{"compound": "aluminum nitride (AlN)", "system": "Zr_Al-Mg_Al complex, charge +1, spin 1/2, about Cs symmetry, nucleus: Al with 4 N at 1.87 to 1.91 Å, 1.91 Å from the atom with the most spin", "method": "r²SCAN on HSE06 geometries", "remark": "the isotropic part lacks core polarization", "²⁷Al isotropic hyperfine coupling constant [MHz]": -22.8, "²⁷Al dipolar hyperfine coupling b (A_∥ = a_iso + 2b) [MHz]": 0.72}
{"compound": "θ-Al₂O₃", "space_group": "C2/m, #12", "system": "V_Al-N_O complex, charge 0, spin 1, on the Al site with 4 O at a mean 1.77 Å and the O site with 3 Al at a mean 1.83 Å, about Cs symmetry, nucleus: Al with 6 O at 1.84 to 2.02 Å, 2.64 Å from the atom with the most spin, mean of 2 alike", "method": "DD-PBE0 on HSE06 geometries", "remark": "the isotropic part lacks core polarization", "²⁷Al isotropic hyperfine coupling constant [MHz]": 20.9, "²⁷Al dipolar hyperfine coupling b (A_∥ = a_iso + 2b) [MHz]": 2.22}